## FrCsPtSb2 (Cmcm)
r2SCAN+rVV10 results
computed direct band gap: 1.01 eV